| Formula | Space group | Method | Result |
|---|---|---|---|
| hexagonal Ti₄C₂BiS | P6̄m2, no. 187 | r²SCAN | ε2 at 0.5 eV excluding the intraband (Drude) term 51; ε2 at 0.75 eV excluding the intraband (Drude) term 42; ε2 at 1 eV excluding the intraband (Drude) term 36; ε2 at 1.25 eV excluding the intraband (Drude) term 25; ε2 at 1.5 eV excluding the intraband (Drude) term 22; ε2 at 2 eV excluding the intraband (Drude) term 17 |
| ScAlGe2 | I4/mmm | r²SCAN | reflectivity for light of wavelength 450 nm 62 %; reflectivity for light of wavelength 550 nm 62 %; reflectivity for light of wavelength 633 nm 60 %; reflectivity for light of wavelength 650 nm 59 % |